According to r²SCAN, Cs2AgPbCl6 (space group Fm-3m) has a formation energy per atom of -1.57 eV atom⁻¹.
According to r²SCAN, the Ru₆Nb₂B(111) surface (space group Fm3̄m) (d_slab = 18.2 Å) has a calculated E_gap of 0.00 eV.
According to SCAN+rVV10, neutral interstitial titanium in AlTi₃Zr₂ (space group P6̄2c) (36-atom supercell, elemental reference states) (remark: doubtful: it includes the strain energy of another functional's geometry) has a ΔEf of 1.89 eV.
At the revTPSS level, the Pb₆Se₅Te(010) surface (space group C2/m) (d_slab = 6.5 Å) shows an E_vac − EF of 4.28 eV.